1. hexagonal Ti6BP2 [P-62m, no. 189]: PBEsol volume per atom 13.6 A^3/atom
2. Ba2BiSbO6 [C2/m], Hf substituting for Bi, 1 in 4: GAM (remark: doubtful: it includes the strain energy of another functional's geometry) energy of substitution -4.22 eV
3. hexagonal AlAg5 (10-10) [P-62m, no. 189], 4.3 Å film: HSEsol (remark: doubtful: it includes the strain energy of another functional's geometry) γ_surf 1.10 J/m^2
4. WZ GaAs: HSE06 theoretical width of the largest electronic gap close to EF 1.368 eV, theoretical E_LUMO − E_HOMO 1.368 eV [measured: GaAs (phase not stated): band gap 1.4 eV (direct, absorption edge)]
5. monoclinic PbSnFe10 [C2/m, no. 12]: r²SCAN DOS within ~0.4 eV of EF 0.627 states/eV per atom, spin polarization near the Fermi level -44.38 %, maximum spin magnetic moment on a single atom 2.769 μ_B
6. cubic ReO3 [Pm-3m, no. 221], oxygen-site hydrogen (H_O), 1 in 24: r²SCAN (remark: doubtful) energy of substitution 3.14 eV
7. monoclinic Sr2SiF8 (0 0 1) [C2/m, no. 12], 13.1 Å film: sX-LDA ionisation energy 8.38 eV
8. triclinic NbHf2TiTe8 [P1, no. 1], tellurium-site selenium (Se_Te) (site 8 of 8), 1 in 16: rev-vdW-DF2 energy of substitution -0.69 eV
9. Zn5S3Se2 [Imm2], (010) surface, 9.7 Å film: LDA (remark: doubtful: it includes the strain energy of another functional's geometry) γ_surf 0.73 J/m^2
10. tetragonal Al5P4Sb (1 0 0) [I-4, no. 82], 4.4 Å film: HSE06 theoretical direct band gap 0.789 eV
11. cubic GaNiCoHf (1 1 0) [F-43m, no. 216], 6.3 Å film: r²SCAN+rVV10 theoretical VBM–CBM gap 0.00 eV
12. monoclinic BiMgPd4Mn2 [C2/m, no. 12]: PBEsol+DMFT highest long-lived on-site d-electron moment in the paramagnetic (PM) phase 3.921 μ_B, instantaneous d-shell moment (maximum over sites) 3.997 μ_B